* PH adsorbed on the Al/Ir-terminated IrAl(110) surface: optB88-vdW//rev-vdW-DF2 (remark: the same calculation in rev-vdW-DF2 missed its lab check) formation energy (against PH3(g) and H2(g)) -1.36 eV